Simulation summary

formula	space group	case	functional	remark	result
Pb₅S₆	C2/m, monoclinic	-	mTASK	-	DOS near EF (about ±0.4 eV) 0.412 states/eV per atom
PdPt₄Fe₅	Pmmm, orthorhombic	at a pressure of 12 GPa	GGA-PBEsol	-	DOS near EF (about ±0.2 eV) 0.633 states/eV per atom; spin polarisation near the Fermi level -30.88 %; largest local spin magnetic moment μ_spin 2.804 μ_B
Au₆PdV	C2/m, monoclinic	-	r2SCAN meta-GGA	-	DOS near EF (about ±0.2 eV) 0.464 states/eV per atom; spin polarisation near the Fermi level 19.30 %; largest local spin magnetic moment μ_spin 2.409 μ_B
Ni2GeO4	Fd-3m	-3% uniaxial strain along [110]	MACE-MPA-0 (machine-learned potential)	-	volume 10.2 Å³ per atom
Ta₆GeSb	Pm3̄, cubic	-	DFT-LDA	-	volume 17.1 Å³ per atom
LaBaO₆I	P312, trigonal	-	HSE06 hybrid DFT	-	electron effective mass 0.61 m0
MnHgI2	C2/m	-	GGA-PBEsol	-	magnetic moment 0.00 μB per atom
Ba2TiGeO6	P4/mmm	-	r2SCAN meta-GGA	doubtful	hole effective mass mh* harmonically averaged over directions 1.167 m0